DFT results

* triclinic B1 Ba1 O3 [P1]: SCAN+rVV10 average volume per atom 15.2 Å3/atom
* tetragonal ordered TiNiGe0.5Si0.5 [P4mm]: DFT (r2SCAN) average volume per atom 13.6 Å3/atom